DFT results

1. (La, Na) co-doped Ruddlesden-Popper Sr3Ti2O7 (1 La and 1 Na on Sr sites per 2 formula units), minimum-energy arrangement found, unstressed, space group P1, Ruddlesden-Popper parent axes a ≤ b: r2SCAN+rVV10 (remark: this method missed its lab check; the cell is polar, so this may be a frozen ferroelectric's response) relative contribution of the soft mode to the lattice dielectric constant along c 0.13